DFT results

Within r2SCAN, CV2(0 0 1) (Pbcn) (12.5 Å thick film) is found to have an electron work function of 3.31 eV. A Ge substitutional on Al (GeAl) (site 3 of 3) in SrAl12 (C2/m) (site fraction 1/24) was studied in BEEF-vdW (remark: doubtful: it includes the strain energy of another functional's geometry), where its energy of substitution equals 0.25 eV.